| crystal | symmetry | functional | lowest optical-branch frequency at the BZ center (negative for an imaginary mode) [cm-1] |
|---|---|---|---|
| Ca3 Mg1 N1 | Pm-3m, cubic | HSE12+SOC | 163.9 |
| Co1 O6 Sr3 | C2/m, monoclinic | DFT (r2SCAN) | 69.71 |
| Pb2CdS2Se | P-3m1 | DFT (r2SCAN) | 46.85 |
| Sc2CH2 | P-3m1 | hybrid DFT (HSE06) | 218.0 |